DFT results

We ran DFT-HSE06 on a near-interfacial C_i defect in the SiO₂-on-4H-SiC(11-20) structure (6.4 Å into the 4H-SiC from interface 1, bonded to 1 C + 2 Si at charge +2, bonded to 1 C + 3 Si at charge -2) (remark: one site in one model; this method missed its lab check) and found that its isotropic C-13 hyperfine coupling of the atom with the most spin (charge state 0) is 19.1 MHz.